Simulation summary

Compound	Symmetry	System	Method	Remark	O 1s BE shift referenced to the same crystallographic site in the pristine host [eV]	O 1s BE shift referenced to the mean over O sites in the pristine host [eV]
InGaZnO₄	P2/m	substitutional Sn on the Ga site (Sn_Ga), Ga and Zn ordered in rows, charge +1, atom: O with 1 Ga at 1.92 Å, 2 Zn at 2.04 Å and 1 Sn at 2.12 Å, 2.1 Å from the defect	PBEsol ΔSCF on r²SCAN geometries	such values missed their lab check	0.87	0.96